Calculated properties

## hexagonal WMoIr3Co3 (P-6m2), neutral V_{Ir}, 24-atom simulation cell
r²SCAN results
remark: doubtful
total spin moment per cell: 10.17 μB

## tetragonal NbRu2Fe (P4/mmm), neutral V_{Ru}, 32 atoms per supercell, pure elements as reference
PET-OMat-S (machine-learned potential) results
E_f: 1.6 eV